- surface oxygen on a monolayer Ru film on Pt(111) after 1.5 × 10⁻⁶ Torr·s of O$_2$ at 400 K: the mean of r²SCAN and BEEF-vdW adsorption energy of the last O atoms added -3.05 eV, E$_{ads}$,avg(O) -3.08 eV
- oxygen on Ru(0001), after 30 L of O2 at 400 K: PET-MAD (a learned potential) adsorption energy of the last O atoms added -2.10 eV, E$_{ads}$,avg(O) -3.14 eV
- surface oxygen on a monolayer Pt film on Ir(111) after 10 × 10⁻⁶ Torr·s of O$_2$ at 450 K: the mean of r²SCAN and BEEF-vdW adsorption energy of the last O atoms added -0.636 eV, E$_{ads}$,avg(O) -0.567 eV